| compound | symmetry | system | theory | result |
|---|---|---|---|---|
| Hg4S2Se3Zn | Imm2 | - | Stillinger-Weber (force field) | average volume per atom 25.8 Å³/atom |
| CuHf3Ir2 | P4/mmm | - | DFT-r2SCAN | lowest zone-center optical phonon frequency (negative if imaginary) 65.67 cm-1 |
| GaInS2Se | Cm | (001) in-plane biaxial strain of +0.75% | DFT-PBEsol | ΔE vs. the undeformed cell 0.515 meV per atom; average in-plane normal stress (+ tensile, − compressive) 0.448 GPa |
| Au2SiY3 | P4/mmm | - | MN15-L | electronic density of states near the Fermi level (within about 0.2 eV) 0.786 states/eV per atom |